Simulation summary

Q: What does r2SCAN+rVV10 give for C9H13NO4 (P21)?
A: The ⟨q_Bader⟩(C) is 0.38 e, the ⟨q_Bader⟩(H) is 0.10 e, the ⟨q_Bader⟩(O) is -1.02 e and the ⟨q_Bader⟩(N) is -0.72 e.

Task: estimate the r2SCAN meta-GGA result for MgPd5Si2 (Immm).
Answer: ⟨q_Bader⟩(Mg) 1.57 e, ⟨q_Bader⟩(Pd) -0.70 e and ⟨q_Bader⟩(Si) 0.97 e

Task: estimate the r2SCAN meta-GGA result for BaCa(CO3)2 (C2/c).
Answer: ⟨q_Bader⟩(Ba) 1.68 e, ⟨q_Bader⟩(Ca) 1.68 e, ⟨q_Bader⟩(C) 2.34 e and ⟨q_Bader⟩(O) -1.34 e

Q: What does r2SCAN+rVV10 give for Na8Sb2Po (Immm)?
A: The ⟨q_Bader⟩(Na) is 0.79 e, the ⟨q_Bader⟩(Sb) is -2.29 e and the ⟨q_Bader⟩(Po) is -1.72 e.

Q: What does r2SCAN meta-GGA give for Sc3Zr2Si3 (P63/mcm)?
A: The ⟨q_Bader⟩(Sc) is 1.37 e, the ⟨q_Bader⟩(Zr) is 1.19 e and the ⟨q_Bader⟩(Si) is -2.07 e.

Q: What does r2SCAN meta-GGA give for CaY2HfN4 (P2/m)?
A: The ⟨q_Bader⟩(Ca) is 1.42 e, the ⟨q_Bader⟩(Y) is 1.95 e, the ⟨q_Bader⟩(Hf) is 2.34 e and the ⟨q_Bader⟩(N) is -1.92 e.

Task: estimate the r2SCAN+rVV10 result for Sr6Se5S (C2/m).
Answer: ⟨q_Bader⟩(Sr) 1.51 e, ⟨q_Bader⟩(Se) -1.50 e and ⟨q_Bader⟩(S) -1.54 e

Q: What does r2SCAN meta-GGA give for Co2PdPt4Cu (P4mm)?
A: The ⟨q_Bader⟩(Co) is 0.62 e, the ⟨q_Bader⟩(Pd) is 0.10 e, the ⟨q_Bader⟩(Pt) is -0.43 e and the ⟨q_Bader⟩(Cu) is 0.39 e.

Q: What does r2SCAN meta-GGA give for Sc2FeAu (P4/mmm)?
A: The ⟨q_Bader⟩(Sc) is 1.48 e, the ⟨q_Bader⟩(Fe) is -1.38 e and the ⟨q_Bader⟩(Au) is -1.58 e.

Task: estimate the r2SCAN+rVV10 result for ordered Rb0.5Na0.5TlCl4 (I-4).
Answer: ⟨q_Bader⟩(Rb) 0.86 e, ⟨q_Bader⟩(Na) 0.91 e, ⟨q_Bader⟩(Tl) 1.37 e and ⟨q_Bader⟩(Cl) -0.56 e

Task: estimate the r2SCAN meta-GGA result for DyMnSi (Pnma).
Answer: ⟨q_Bader⟩(Dy) 1.44 e, ⟨q_Bader⟩(Mn) 0.17 e and ⟨q_Bader⟩(Si) -1.60 e

Q: What does r2SCAN meta-GGA give for V2FeNi5 (Pbam)?
A: The ⟨q_Bader⟩(V) is 1.09 e, the ⟨q_Bader⟩(Fe) is -0.01 e and the ⟨q_Bader⟩(Ni) is -0.44 e.

Task: estimate the r2SCAN meta-GGA result for Mg3Ir2PtIn3 (P-62m).
Answer: ⟨q_Bader⟩(Mg) 1.59 e, ⟨q_Bader⟩(Ir) -1.65 e, ⟨q_Bader⟩(Pt) -2.32 e and ⟨q_Bader⟩(In) 0.29 e

Q: What does r2SCAN+rVV10 give for CBrF3 (P21/c)?
A: The ⟨q_Bader⟩(C) is 2.01 e, the ⟨q_Bader⟩(Br) is 0.00 e and the ⟨q_Bader⟩(F) is -0.67 e.

Q: What does r2SCAN meta-GGA give for NaHgPO4 (Cmcm)?
A: The ⟨q_Bader⟩(Na) is 0.90 e, the ⟨q_Bader⟩(Hg) is 1.14 e, the ⟨q_Bader⟩(P) is 3.85 e and the ⟨q_Bader⟩(O) is -1.47 e.

Q: What does r2SCAN meta-GGA give for Pd6Bi (R-3m)?
A: The ⟨q_Bader⟩(Pd) is -0.12 e and the ⟨q_Bader⟩(Bi) is 0.72 e.

Task: estimate the r2SCAN+rVV10 result for C15H20Cl2NRh (P21/m).
Answer: ⟨q_Bader⟩(N) -1.29 e, ⟨q_Bader⟩(H) 0.06 e, ⟨q_Bader⟩(Rh) 0.81 e, ⟨q_Bader⟩(C) 0.04 e and ⟨q_Bader⟩(Cl) -0.63 e

Task: estimate the r2SCAN meta-GGA result for Ti2FeIrSb2 (R3m).
Answer: ⟨q_Bader⟩(Ti) 1.39 e, ⟨q_Bader⟩(Fe) -0.62 e, ⟨q_Bader⟩(Ir) -1.64 e and ⟨q_Bader⟩(Sb) -0.26 e

Task: estimate the r2SCAN meta-GGA result for La6CoNiIn2 (P-1).
Answer: ⟨q_Bader⟩(La) 1.07 e, ⟨q_Bader⟩(Co) -1.38 e, ⟨q_Bader⟩(Ni) -1.32 e and ⟨q_Bader⟩(In) -1.87 e

Q: What does r2SCAN meta-GGA give for Sc2ZrS (R3m)?
A: The ⟨q_Bader⟩(Sc) is 1.27 e, the ⟨q_Bader⟩(Zr) is -0.84 e and the ⟨q_Bader⟩(S) is -1.59 e.

Q: What does r2SCAN+rVV10 give for C12H10Cl3P (C2/c)?
A: The ⟨q_Bader⟩(C) is -0.13 e, the ⟨q_Bader⟩(H) is 0.08 e, the ⟨q_Bader⟩(P) is 2.46 e and the ⟨q_Bader⟩(Cl) is -0.56 e.

Q: What does r2SCAN meta-GGA give for Zr4ZnSnC2 (P-6m2)?
A: The ⟨q_Bader⟩(Zr) is 1.62 e, the ⟨q_Bader⟩(Zn) is -1.07 e, the ⟨q_Bader⟩(Sn) is -0.98 e and the ⟨q_Bader⟩(C) is -2.21 e.

Q: What does r2SCAN meta-GGA give for Fe3Ni2Rh (Cmmm)?
A: The ⟨q_Bader⟩(Fe) is 0.42 e, the ⟨q_Bader⟩(Ni) is -0.31 e and the ⟨q_Bader⟩(Rh) is -0.65 e.

Task: estimate the r2SCAN+rVV10 result for Ca11InSb9 (Iba2).
Answer: ⟨q_Bader⟩(Ca) 1.39 e, ⟨q_Bader⟩(In) 0.14 e and ⟨q_Bader⟩(Sb) -1.72 e